DFT results

We ran ωB97M-V/C-PCM//B3LYP-D4 on the aqueous cleavage of the Ge-Si bond of GeH2(SiH3)-SiH3 (a cluster model of SiGe) by OH⁻ (3 further explicit waters, etchant at 1 mol/L, direct path with no adduct) (remark: this method missed its lab check; the change with temperature is unreliable; ωB97M-V's barriers for Ge and SiGe are far above those from measured etch rates) and found that its log10 of the Eyring rate per bond in s⁻¹ (80 °C, 1 mol/L of etchant) is -5.8. We ran PBE0-D3(BJ)/SMD//B3LYP-D4 on the breaking of the Al-O bond by aqueous F⁻ in aluminum silicate modeled as the cluster Al(OH)2(H2O)-OSi(OH)3 (with 3 extra explicit water molecules and 1 M etchant, route where the new group first attaches to the metal) (remark: this method missed its lab check; the change with temperature is unreliable; the metal has fewer neighbors than in many solids, so may react far more easily than its film; the metal may hold too few waters; ωB97M-V's barriers on metals are below measured ones; forms with a further bridge, which can be much lower, were left out) and found that its log10 of the Eyring rate per bond in s⁻¹ (80 °C, 1 mol/L of etchant) is 2.9. We ran r²SCAN-D4/SMD//B3LYP-D4 on Si-N bond breaking by H2O (NH3-assisted, aqueous, Si3N4 cluster model Si(OH)3-N(SiH3)2) (with 3 extra explicit water molecules and 1 M etchant, via an associative route) (remark: this method missed its lab check; the change with temperature is unreliable; ωB97M-V's Si-N barriers are far below those from measured etch rates) and found that its log10 of the Eyring rate per bond in s⁻¹ (80 °C, 1 mol/L of etchant) is 2.3. When the aqueous oxidation of the Ge-Si bond of Ge(SiH3)(OH)2-SiH3 (a cluster model of SiGe) by H2O2 (4 further explicit waters, etchant at 1 mol/L, multistep oxidation) is calculated with r²SCAN-D4/SMD//B3LYP-D4 (remark: this method missed its lab check; the change with temperature is unreliable; ωB97M-V's barriers for Ge and SiGe are far above those from measured etch rates), the log10 of the Eyring rate per bond in s⁻¹ (80 °C, 1 mol/L of etchant) is 2.0. When the aqueous cleavage of the Ge-O bond of GeH2(GeH3)-OH (a cluster model of germanium) by HF2⁻ (with 3 extra explicit water molecules and 1 M etchant, via an associative route) is calculated with ωB97M-V/C-PCM//B3LYP-D4 (remark: this method missed its lab check; the change with temperature is unreliable; rough, as its top isn't a saddle), the log10 of the Eyring rate per bond in s⁻¹ (80 °C, 1 mol/L of etchant) is 1.9. We ran ωB97M-V/C-PCM//B3LYP-D4 on the aqueous cleavage of the Si-O bond of SiH(OSiH3)2-OSiH3 (a cluster model of hydrogen silsesquioxane) by water (3 further explicit waters, in pure water, associative path) (remark: this method missed its lab check; the change with temperature is unreliable) and found that its log10 of the Eyring rate per bond in s⁻¹ (80 °C, in pure water) is -2.6 and its log10 of the Eyring rate per bond in s⁻¹ (160 °C, in pure water) is -1.5. We ran ωB97M-V/C-PCM//B3LYP-D4 on NH4⁺-assisted Mo–O cleavage by aqueous HF2⁻ in the MoO2(OH)-OMoO2OH model of MoO3 (with 3 extra waters treated explicitly, 1 mol L⁻¹ preassembled etchant, metal first coordinates the incoming group) (remark: this method missed its lab check; the change with temperature is unreliable; the metal has fewer neighbors than in many solids, so may react far more easily than its film; the metal may hold too few waters; ωB97M-V's barriers on metals are below measured ones; forms with a further bridge, which can be much lower, were left out) and found that its log10 of the Eyring rate per bond in s⁻¹ (80 °C, 1 mol/L of preassociated etchant) is 10.0. When the aqueous oxidation of the Si-Si bond of Si(SiH3)2(OH)-SiH3 (a cluster model of silicon) by HO2⁻ (1 further explicit water, etchant at 1 mol/L, multistep oxidation) is calculated with DLPNO-CCSD(T)/CBS//B3LYP-D4 plus ωB97M-V/SMD solvation (remark: this method missed its lab check; the change with temperature is unreliable; with so few waters the separated reactants lie too high, so the etchant seems too reactive), the log10 of the Eyring rate per bond in s⁻¹ (80 °C, 1 mol/L of etchant) is 8.2. When aqueous germanium–germanium bond oxidation in the Ge(GeH3)F2–GeH3 cluster model of Ge with peracetic acid as the oxidant (3 additional explicit water molecules, 1 M etchant, stepwise oxidation) is calculated with r²SCAN-D4/SMD//B3LYP-D4 (remark: this method missed its lab check; the change with temperature is unreliable; ωB97M-V's barriers for Ge and SiGe are far above those from measured etch rates), the log10 of the Eyring rate per bond in s⁻¹ (80 °C, 1 mol/L of etchant) is 2.9. We ran r²SCAN-D4/SMD//B3LYP-D4 on aqueous Si-O bond rupture in the Si(NHSiH3)(OSiH3)(OH)-OSiH3 cluster model of Si oxynitride with OH⁻ as the etching species (with 3 extra explicit water molecules and 1 M etchant, via an associative route) (remark: this method missed its lab check; the change with temperature is unreliable) and found that its log10 of the Eyring rate per bond in s⁻¹ (80 °C, 1 mol/L of etchant) is 5.8. When the aqueous cleavage of the Si-Sb bond of SiH2(OH)-SbH2 (a cluster model of antimony-doped silicon) by HF (with 3 extra explicit water molecules and 1 M etchant, via an associative route) is calculated with PBE0-D3(BJ)/SMD//B3LYP-D4 (remark: this method missed its lab check; the change with temperature is unreliable), the log10 of the Eyring rate per bond in s⁻¹ (80 °C, 1 mol/L of etchant) is 3.1. We ran ωB97M-V/C-PCM//B3LYP-D4 on HF-induced Si–O scission of Si(OSiH3)2(NH2)-OSiH3 (SiON cluster model) in water (with 3 extra explicit water molecules and 1 M etchant, via an associative route) (remark: this method missed its lab check; the change with temperature is unreliable; probably overstates the barrier, as another protonated group would leave first) and found that its log10 of the Eyring rate per bond in s⁻¹ (80 °C, 1 mol/L of etchant) is 6.0. When the Si-C bond-breaking step in wet etching of low-k OSG (modeled by the SiF3-CH3 cluster) by aqueous F⁻ (with 2 extra explicit water molecules and 1 M etchant, via an associative route) is calculated with DLPNO-CCSD(T)/CBS//B3LYP-D4 plus ωB97M-V/SMD solvation (remark: this method missed its lab check; the change with temperature is unreliable), the log10 of the Eyring rate per bond in s⁻¹ (80 °C, 1 mol/L of etchant) is -7.9. When the attack of OH⁻ on Si(OH)3-OGa(OH)2(H2O) (a cluster representing gallium silicate) that breaks the Si–O bond in water (with 3 extra explicit water molecules and 1 M etchant, via an associative route) is calculated with PBE0-D3(BJ)/SMD//B3LYP-D4 (remark: this method missed its lab check; the change with temperature is unreliable; the metal has fewer neighbors than in many solids, so may react far more easily than its film; the metal may hold too few waters; forms with a further bridge, which can be much lower, were left out), the log10 of the Eyring rate per bond in s⁻¹ (80 °C, 1 mol/L of etchant) is -2.5. We ran LC-ωPBE-D3(BJ)/SMD//B3LYP-D4 on the aqueous cleavage of the Si-Cl bond of Si(SiH3)3-Cl (a cluster model of silicon after a halogen's etch) by water (helped by NH4⁺) (1 M etchant, +3 explicit H2O, direct reaction, no adduct formed) (remark: this method missed its lab check; the change with temperature is unreliable) and found that its log10 of the Eyring rate per bond in s⁻¹ (80 °C, 1 mol/L of etchant) is 4.3. We ran r²SCAN-D4/SMD//B3LYP-D4 on the breaking of the Si-O bond in a cluster model of SiO2, Si(OH)2F-OSi(OH)3, on reaction with OH⁻ in the aqueous phase (with 6 extra explicit water molecules and 1 M etchant, via an associative route) (remark: this method missed its lab check; the change with temperature is unreliable) and found that its log10 of the Eyring rate per bond in s⁻¹ (80 °C, 1 mol/L of etchant) is 6.2. We ran ωB97M-V/C-PCM//B3LYP-D4 on H3PO4-mediated Si–N bond cleavage in the Si(OH)F2-NHSiH3 cluster model of SiN_x in water (with 3 extra explicit water molecules and 1 M etchant, via an associative route) (remark: this method missed its lab check; the change with temperature is unreliable; ωB97M-V's Si-N barriers are far below those from measured etch rates) and found that its log10 of the Eyring rate per bond in s⁻¹ (80 °C, 1 mol/L of etchant) is 6.0 and its log10 of the Eyring rate per bond in s⁻¹ (160 °C, 1 mol/L of etchant) is 5.0. When the aqueous cleavage of the Ge-H bond of GeH(GeH3)2-H (a cluster model of germanium) by HF with HCl (3 further explicit waters, etchant at 1 mol/L, its parts already together, direct path with no adduct) is calculated with r²SCAN-D4/SMD//B3LYP-D4 (remark: this method missed its lab check; the change with temperature is unreliable; ωB97M-V's barriers for Ge and SiGe are far above those from measured etch rates), the log10 of the Eyring rate per bond in s⁻¹ (80 °C, 1 mol/L of preassociated etchant) is -4.5. We ran PBE0-D3(BJ)/SMD//B3LYP-D4 on the aqueous reaction in which F⁻ breaks the Ge-Ge bond of the Ge model cluster GeH2(GeH3)-GeH3 (1 M etchant, +3 explicit H2O, direct reaction, no adduct formed) (remark: this method missed its lab check; the change with temperature is unreliable; ωB97M-V's barriers for Ge and SiGe are far above those from measured etch rates) and found that its log10 of the Eyring rate per bond in s⁻¹ (80 °C, 1 mol/L of etchant) is -12.6. We ran ωB97M-V/C-PCM//B3LYP-D4 on H2SO4-mediated Si–O bond hydrolysis in Si(OSiH3)2F–OSiH3 (SiO2 cluster model) in water (with 3 extra water molecules treated explicitly, 1 mol L⁻¹ preassembled etchant, via an associative pathway) (remark: this method missed its lab check; the change with temperature is unreliable) and found that its log10 of the Eyring rate per bond in s⁻¹ (80 °C, 1 mol/L of preassociated etchant) is -0.9 and its log10 of the Eyring rate per bond in s⁻¹ (160 °C, 1 mol/L of preassociated etchant) is -0.3. We ran r²SCAN-D4/SMD//B3LYP-D4 on the breaking of the Si-Ge bond in a cluster model of SiGe, SiH2(OH)-Ge(SiH3)3, on reaction with OH⁻ in the aqueous phase (1 M etchant, +3 explicit H2O, direct reaction, no adduct formed) (remark: this method missed its lab check; the change with temperature is unreliable; ωB97M-V's barriers for Ge and SiGe are far above those from measured etch rates) and found that its log10 of the Eyring rate per bond in s⁻¹ (80 °C, 1 mol/L of etchant) is 3.9. We ran r²SCAN-D4/SMD//B3LYP-D4 on the aqueous cleavage of the Si-O bond of Si(OH)2F-OSi(OH)3 (a cluster model of SiO2) by HF2⁻ with NH4⁺ (3 further explicit waters, etchant at 1 mol/L, its parts already together, associative path) (remark: this method missed its lab check; the change with temperature is unreliable) and found that its log10 of the Eyring rate per bond in s⁻¹ (80 °C, 1 mol/L of preassociated etchant) is 5.9. When H2SO4-mediated Mo–O bond scission in the MoO3 model cluster MoO2(OH)-OMoO2OH in water (with 3 extra waters treated explicitly, 1 mol L⁻¹ preassembled etchant, metal first coordinates the incoming group) is calculated with r²SCAN-D4/SMD//B3LYP-D4 (remark: this method missed its lab check; the change with temperature is unreliable; rough, as its top isn't a saddle; the metal has fewer neighbors than in many solids, so may react far more easily than its film; the metal may hold too few waters; ωB97M-V's barriers on metals are below measured ones; forms with a further bridge, which can be much lower, were left out), the log10 of the Eyring rate per bond in s⁻¹ (80 °C, 1 mol/L of preassociated etchant) is 6.4 and the log10 of the Eyring rate per bond in s⁻¹ (160 °C, 1 mol/L of preassociated etchant) is 5.3. When H3PO4-mediated Si–N bond cleavage in the Si(OH)2F-NHSiH3 cluster model of SiN_x in water (with 3 extra explicit water molecules and 1 M etchant, via an associative route) is calculated with ωB97M-V/C-PCM//B3LYP-D4 (remark: this method missed its lab check; the change with temperature is unreliable; ωB97M-V's Si-N barriers are far below those from measured etch rates), the log10 of the Eyring rate per bond in s⁻¹ (80 °C, 1 mol/L of etchant) is 5.9 and the log10 of the Eyring rate per bond in s⁻¹ (160 °C, 1 mol/L of etchant) is 5.0.